DFT results

At the DFT (LDA) level, CaYPS in R3m shows a volume of 21.8 Å³ per atom.
According to DFT (r2SCAN), michenerite (PdBiTe) has a volume of 25.4 Å³ per atom.
According to DFT (LDA), Hf2PtSe4S2 in Cm has a volume of 21.6 Å³ per atom.
At the PET-OMat-S (machine-learned potential) level, NiVO4 (nickel vanadium oxide) in C2/c shows a volume of 12.0 Å³ per atom.